Simulation summary

Crystal & Symmetry & Case & Theory & Remark & Result \\
\hline
trigonal Cr2TiW2N5 & P3m1 & P3m1 order with 5% unlike pairs & BEEF-vdW & doubtful & average DOS within approximately ±0.4 eV of the Fermi level 0.583 states/eV per atom; maximum local spin moment 1.191 μ_B \\
hexagonal Ba3As2Sb & P-62m & -3.6% biaxial strain in the (10-10) plane & GW (G0W0@r2SCAN) & - & calculated minimum vertical band gap 1.344 eV \\
hexagonal BaZn2Si & P6_3/mmc & - & PBEsol & - & mean atomic volume 22.6 A^3/atom \\
CsNa2BiSe4 & I-42m & - & LDA & - & enthalpy of formation -0.66 eV per atom \\
orthorhombic TaWNiAl5 & Pmm2 & - & MACE-MPA-0 (machine-learned potential) & - & modulus of rigidity (Hill average) 70.49 GPa; VRH Young's modulus 184.8 GPa; ν_VRH 0.311; polycrystalline longitudinal sound velocity 5.693 km s⁻¹; vt (polycrystal) 2.981 km s⁻¹; Debye characteristic temperature from elastic data 406.1 K \\
trigonal Fr3HF2 & P-3m1 & - & PBEsol & - & compression modulus 18 GPa \\
orthorhombic SrCa3Zr2S4Te4 & Amm2 & - & PBEsol & - & enthalpy of formation -1.53 eV per atom \\
Li3MgMo2Pd18 & I4mm & - & r2SCAN & - & average DOS within approximately ±0.4 eV of the Fermi level 0.842 states/eV per atom \\